Computed values

At the r2SCAN+rVV10 level, the (1 0 1) surface plane of Pd₂B (Pnnm, no. 58) shows a work function φ of 5.17 eV.

According to DFT (r2SCAN), Lu₅Pt₂In (I4/mcm, no. 140) has a net magnetic moment μ of 0.04 μ_B/atom.

According to DFT (r2SCAN), CaLuPt2 (Fm-3m) has an enthalpy of formation of -1.13 eV per atom.

According to r2SCAN+rVV10, LaBSe₃ (P2₁/c, no. 14) has an enthalpy of formation of -1.27 eV per atom.